First-principles data

4H-germanium, (0001)-oriented surface, d_slab = 13.4 Å, hydrogen termination by RPBE -> valence band maximum below the vacuum level 4.24 eV
Sc2InGaN4 [P21/m] by r2SCAN (remark: doubtful: it includes the strain energy of another functional's geometry) -> E_form -1.06 eV per atom
molybdenum mononitride [P6_3/mmc, No. 194], (11-20)-oriented surface, 4.3 Å thick layer by PBE -> E_vac − EF 4.04 eV [lab value: MoN (phase not stated): work function = 5.33 eV (capacitor top electrode material)]
CsCuO [Cmcm, No. 63], F replacing O, x_F = 12.5% by HSE06 (remark: doubtful) -> computed largest energy gap near the Fermi level 1.205 eV
CsCl-type SiRu [Pm-3m, No. 221] by r2SCAN (remark: doubtful) -> density of electronic states g(E) within roughly 0.2 eV on either side of the Fermi level 0.105 states/eV per atom
CaF2-type cobalt disilicide, (110)-oriented surface, 5.6 Å thick layer by r2SCAN -> E_vac − EF 4.97 eV [lab value: CoSi2 (Fm-3m): work function = 4.4 eV]
copper indium oxide [P3m1, No. 156], (11-20)-oriented surface, 5.1 Å thick layer by r²SCAN+SOC -> computed band gap 0.00 eV
Ga3Te2Se [C2/m, No. 12], Cd replacing Ga (next to 1 Ga, 2 Se and 1 Te), 1 in every 18 substituted by rSCAN (remark: doubtful) -> net spin magnetization integrated over the cell 0.456 Bohr magnetons, highest spin magnetic moment among all atomic sites 0.056 Bohr magnetons
monoclinic strontium carbide, neutral Sr self-interstitial, 24-atom host supercell by r2SCAN -> largest displacement of a host atom 0.941 Å
PdPtGe [Pm, No. 6] by PBEsol -> density of electronic states g(E) within roughly 0.4 eV on either side of the Fermi level 0.229 states/eV per atom
InGaP2 [Pmn21], Hg substituting for Ga, 1 in 8 by PBEsol -> computed largest energy gap near the Fermi level 0.842 eV, computed energy gap between occupied and unoccupied states 0.000 eV [lab value: undoped Ga0.5In0.5P (alloy, F-43m): band gap = 1.9 eV (298 K, direct, random alloy (disordered Ga/In))]
BaAl4 [I4/mmm], (100) surface, 6.8 Å film by PBEsol -> density of electronic states g(E) within roughly 0.2 eV on either side of the Fermi level 0.639 states/eV per atom
NbNiAl2 [I-4m2], (100) surface, 5.7 Å film by PBEsol -> avg. NN distance rNN 2.587 Å, slab thickness between the outermost nuclei 3.968 Å, shortest interatomic distance 2.540 Å
MgHgZnTe3 [P3m1, No. 156], (11-20)-oriented surface, 6.7 Å thick layer by PBE+D3 -> computed Eg^dir 1.543 eV
Cs2InTlH6 [Fm-3m, No. 225], Sn replacing Tl, 1 in every 4 substituted by RPBE -> computed largest energy gap near the Fermi level 0.301 eV, computed energy gap between occupied and unoccupied states 0.000 eV
boron nitride [Fmm2, No. 42], two-dimensional structure, 4-layer-thick film by LDA -> valence band maximum below the vacuum level 5.95 eV